DFT results

DFT-PBE run on ScIn2AlO6 (space group Cm) finished: theoretical minimum direct energy gap = 2.115 eV
PBE0@PBE run on PtPdSe2S2 (space group P-1), under uniaxial strain of -3% in the [001] direction finished: theoretical minimum direct energy gap = 1.989 eV
HSE06@PBE run on PbZnTe2 (space group P-4m2) finished: theoretical minimum direct energy gap = 1.732 eV
SCAN run on TiSiN2O (space group Cc) finished: theoretical minimum direct energy gap = 2.843 eV